First-principles data

Task: estimate the PBEsol result for HfTi3O8 in P-4m2.
Answer: calculated energy band gap 2.08 eV

Q: What does PBEsol give for Br₂CO₃Pb₂ in P4/mbm (P = 2.5 GPa)?
A: The calculated energy band gap is 2.69 eV.

Q: What does PBEsol0 give for Ge2Sb2Te5 in P1?
A: The calculated energy band gap is 0.93 eV.
When Ge2Sb2Te5 (phase not stated) is measured, the optical gap is 0.5 eV (polycrystal, optical absorption).

Q: What does GW (G0W0 from PBEsol) give for Mg₄N₄Zr in P4̄3m (+0.5% biaxial strain parallel to (001))?
A: The calculated energy band gap is 3.29 eV.